Simulation summary

Q: What does r2SCAN give for an added rhodium atom in densified amorphous SiO₂ (charge +3, mean over cells' lowest sites) (remark: this method missed its lab check; the glass is a bond-switching model)?
A: The minimum interatomic distance to Rh is 1.96 Å.